compound, case, method, remark, log10 of the molecular desorption rate constant in s⁻¹ at 250 °C
"SiOCH model surface of methylated a-SiO2 (2.8 Si-CH3/nm², 1.4 OH/nm²)", "MoO2Cl2 adsorbed on a full inhibitor layer of acetic acid (bound by AcOH + OH* → C2H3O2* + H2O; 0.7 per nm²), lateral cell area: 1.45 nm²", transition-state theory on r2SCAN+rVV10, not checked against measurements; one patch of a glass that a learned potential made; the slab may have a lower form; with estimated vibrations, 12.3